Calculated properties

Sb2TeSe2, free-standing 2D crystal; PET-OMat-S+D3(BJ) (machine-learned potential) (remark: doubtful: the cell and its end members may not have kept one structure); ΔE_mix vs. isostructural 2D Sb2Se3 and 2D Sb2Te3 1.634 meV/atom